Computed values

Q: What does rev-vdW-DF2 give for the reaction BN(C(CH3)(NCH(CH3)2))(CH(CH3)2)* → iPr-amd* + B* on Co(0001) (iPr-amd: N,N'-diisopropylacetamidinate)?
A: The B-N bond length in the transition state (breaking bond) is 2.34 Å, the abs(ν_imag) at the TS, rigid slab is 48 cm⁻¹, the total net Bader charge of the adsorbed species in the TS geometry is -0.42 e and the ZPE(TS) − ZPE(reactant state) is -0.08 eV.

Q: What does rev-vdW-DF2 give for the surface reaction BN(CH3)2_ads → N(CH3)2_ads + B_ads on single-crystal Mo(110)?
A: The B-N bond length in the transition state (breaking bond) is 2.34 Å, the abs(ν_imag) at the TS, rigid slab is 263 cm⁻¹, the total net Bader charge of the adsorbed species in the TS geometry is -0.86 e and the ZPE(TS) − ZPE(reactant state) is -0.07 eV.

Q: What does rev-vdW-DF2 give for the splitting of surface-bound BN into adsorbed boron and nitrogen atoms on Si-terminated NiSi2(111) (remark: the surface itself rearranges)?
A: The B-N bond length in the transition state (breaking bond) is 2.28 Å, the abs(ν_imag) at the TS, rigid slab is 208 cm⁻¹, the total net Bader charge of the adsorbed species in the TS geometry is -2.70 e and the ZPE(TS) − ZPE(reactant state) is -0.04 eV.

Q: What does rev-vdW-DF2 give for B–N bond scission of BN* to B* + N* over Rh(211)?
A: The B-N bond length in the transition state (breaking bond) is 2.08 Å, the abs(ν_imag) at the TS, rigid slab is 109 cm⁻¹, the total net Bader charge of the adsorbed species in the TS geometry is -0.27 e and the ZPE(TS) − ZPE(reactant state) is -0.03 eV.

Q: What does rev-vdW-DF2 give for BN* → B* + N* on Al/Ir-terminated IrAl(110)?
A: The B-N bond length in the transition state (breaking bond) is 2.19 Å, the abs(ν_imag) at the TS, rigid slab is 306 cm⁻¹, the total net Bader charge of the adsorbed species in the TS geometry is -1.33 e and the ZPE(TS) − ZPE(reactant state) is -0.06 eV.

Task: estimate the rev-vdW-DF2 result for *BN(C(CH3)(NCH3))(CH3) dissociation to *Me-amd + *B on Ru(0001) (Me-amd: N,N'-dimethylacetamidinate).
Answer: B-N bond length in the transition state (breaking bond) 2.37 Å, abs(ν_imag) at the TS, rigid slab 89 cm⁻¹, total net Bader charge of the adsorbed species in the TS geometry -0.25 e and ZPE(TS) − ZPE(reactant state) -0.05 eV